Compound & Space group & System & Theory & Result \\
\hline
ScCuSSe(001) surface & C2/m & 11.7 Å film & r²SCAN & ionization potential 4.93 eV \\
ordered Cs$_{1.5}$K$_{0.5}$S & P-4m2 & Va$_{Cs}$ (q = 0) (site 1 of 3), 24-atom cell, from the pure elements & r2SCAN+rVV10 & formation energy 2.89 eV \\